extra carbon atom in an interstitial position near the (001) Si/SiO₂ boundary (atomistic model 2), 1.3 Å into the Si from interface 1, bonded to 3 Si at charge +1, bonded to 3 Si at charge -2, Fermi level at the VBM of Si, against graphite | DFT-HSE06 (remark: one site in one model; not checked against measurements) | formation energy (charge 0): 2.22 eV | formation energy (charge -1): 3.68 eV
Ru(Me-amd)2(CO)2 adsorbed on Ru(10-15) precovered with 1.8 Me-amd per nm², 1.69 nm² cell, Me-amd: N,N'-dimethylacetamidinate | optB88-vdW//rev-vdW-DF2 (remark: the same calculation in rev-vdW-DF2 missed its lab check on clean surfaces) | adsorption energy (negative if bound): -4.09 eV
Cl-terminated Ge(001)-(2×1), neutral N atom on Ge's site, lateral cell area of 1.28 nm² | RPBE//r²SCAN+rVV10 (remark: r2SCAN+rVV10 missed its lab check) | segregation energy from the ninth atomic layer to the top atomic layer (negative if favourable): 0.73 eV | segregation energy from the ninth atomic layer to the third atomic layer (under a dimer row) (negative if favourable): -0.35 eV | segregation energy from the ninth atomic layer to the fourth atomic layer (under a dimer row) (negative if favourable): -0.26 eV | segregation energy from the ninth atomic layer to the sixth atomic layer (negative if favourable): -0.04 eV | segregation energy from the ninth atomic layer to the top atomic layer, with that site's Cl gone to the gas as ½ Cl2 (negative if favourable): -0.10 eV
amorphous In-Ga-Zn-O (In:Ga:Zn = 3:2:1), Ga atom (bonded to 4 O; 3.27 Å from the defect) at an O vacancy (charge +2; the missing O was bonded to 4 In; nearest metals In at 2.4 Å, In at 2.4 Å, In at 2.6 Å, In at 2.7 Å and Ga at 3.3 Å) | LAK on r²SCAN geometries (remark: such values missed their lab check; a learned potential made the glass; includes a lasting rearrangement of the glass) | quadrupole coupling C_Q of ⁷¹Ga: 32.1 MHz